Calculations on the reaction SiH2CH3* → SiH* + CH4(g) (elimination from an adsorbed fragment; the group's CH3 leaves with one of its own H atoms) at two bonded surface atoms (Si-SiH2CH3 and Si-H) on otherwise H-covered Si(110) (1.25 nm² cell) with rev-vdW-DF2//r²SCAN+rVV10 (remark: not checked against measurements) yield a reaction energy (to the separated products) of 1.70 eV, a reaction energy (to the adsorbed products, before desorption) of 1.56 eV and a desorption energy of the gaseous product of 0.13 eV. Calculations on the etch step HF(g) → F (on 1 Ti) + H (on 1 O) (HF splitting its H-F bond, starting over Ti and O) on tetragonal SrTiO3(001) (clean, TiO2-terminated) (1.21 nm² supercell) with RPBE//r²SCAN+rVV10 (remark: not checked against measurements) yield a reaction energy (from the separated reactants to the product) of -1.54 eV. With RPBE//rev-vdW-DF2, we obtain for the reaction CNH2* → CNH* + H* on Si-terminated PtSi(011) (axes b < a < c) (remark: not checked against measurements; the surface itself rearranges) a reaction energy (each species adsorbed separately) of -0.08 eV. Calculations on the fragmentation Ta(CH3)3Cl2(a) → Ta(CH3)2Cl2(a) + CH3(a) on (10-11)-oriented ε-TaN with nitrogen termination with r²SCAN+rVV10//rev-vdW-DF2 (remark: this method puts whole depositions too far uphill) yield a reaction energy (each species adsorbed separately) of -1.20 eV. With rev-vdW-DF2, we obtain for the reaction NH2* → NH* + H* on N/Ti-terminated TiN(100) (remark: not checked against measurements) a reaction energy (each species adsorbed separately) of 1.20 eV. Calculations on *HCOOH → *COOH + *H on Mo(110) predosed with bromine to 5.3 atoms nm⁻² (supercell area of 1.12 nm²) with RPBE//rev-vdW-DF2 (remark: not checked against measurements; the layer rearranges into a higher form than its reference, and a lower one may exist) yield a reaction energy (each species adsorbed separately) of -0.62 eV. With r²SCAN+rVV10//rev-vdW-DF2, we obtain for the reaction CH3CCHC* → CH2CCHC* + H* on Ru(10-11) (remark: not checked against measurements) a reaction energy (each species adsorbed separately) of -0.31 eV. With optB88-vdW//r²SCAN+rVV10, we obtain for the reaction OH* + aniline → NHPh* + H2O on wurtzite ZnO(0001) surface hydroxylated with 5.6 OH/nm² at bridging sites (surface cell area 1.08 nm²) (remark: not checked against measurements; the polar slab has an unscreened field) a reaction energy (from the separated reactants to the adsorbed products) of -1.18 eV, a reaction energy (from the separated reactants to the separated products) of -0.21 eV and a desorption energy of the gaseous product of 0.96 eV. Calculations on the reaction Ir(C2H4)2(Cp)* → Ir(cyclo[CCHCHCHCH])(C2H4)2* + H* on Si-terminated IrSi(011) (axes b < a < c) with r²SCAN+rVV10//rev-vdW-DF2 (remark: this method puts whole depositions too far uphill; an adsorbed state has a lower form, perhaps behind a barrier) yield a reaction energy (each species adsorbed separately) of -1.77 eV. With optB88-vdW//r²SCAN+rVV10, we obtain for the reaction [C5H7O2]* + RuCpEt(CO)2 → [C5H7O2]Ru(C5H5)Et(CO)* + CO (RuCpEt(CO)2 = dicarbonyl(cyclopentadienyl)(ethyl)ruthenium) at a full inhibitor layer of acetylacetone (enol) (bound by Hacac + NH2* → C5H7O2* + NH3; 3.4 per nm²), less one molecule per cell, on amorphous Si3N4 surface with 4.3 NH2 nm⁻² and 4.3 NH nm⁻² (surface cell area 1.16 nm²) (remark: not checked against measurements; its edge-sharing tetrahedra may be unusually reactive; one patch of a glass that a learned potential made; the slab has a lower form) a reaction energy (from the separated reactants to the adsorbed products) of 0.68 eV. Calculations on the bond scission of adsorbed SiCl3N(CH3)2 that gives N(CH3)2* and SiCl3* on the Si-terminated (111) surface of NiSi2 with r²SCAN+rVV10//rev-vdW-DF2 (remark: not checked against measurements) yield a reaction energy (each species adsorbed separately) of -0.86 eV. Calculations on the splitting of surface-bound Mo(NH3)F2 into surface-bound Mo(NH3)F and one fluorine adatom on the (001) face of beta-Mo2N terminated by molybdenum and nitrogen with RPBE//rev-vdW-DF2 (remark: this method puts whole depositions too far uphill) yield a reaction energy (each species adsorbed separately) of 0.57 eV.